First-principles data

crystal & case & method & remark & result \\
\hline
amorphous In-Ga oxide (In:Ga = 3:1) & In atom (with a share of the trapped electrons; neighbours O at 2.14, 2.16, 2.33 and 2.48 Å; nearest metal In at 2.90 Å; 4.56 Å from the defect) at interstitial H (charge -1; as a hydroxyl; nearest metals Ga at 2.4 Å, In at 2.4 Å, In at 2.5 Å, In at 2.7 Å and In at 3.5 Å) & r2SCAN meta-GGA & such values missed their lab check, which had only other elements; a learned potential made the glass; metals trap two of the electrons, and in HSE06 such forms are almost never as stable as charge +1; includes a lasting rearrangement of the glass & QCC C_Q for In-115 -416 MHz; EFG tensor asymmetry 0.23 \\
amorphous In-Ga oxide (In:Ga = 2:1) & In atom (bonded to 6 O at 2.14 to 2.46 Å), defect-free, quenched sample 6 & LAK on r²SCAN geometries & such values missed their lab check, which had only other elements; a learned potential made the glass & QCC C_Q for In-115 -178 MHz \\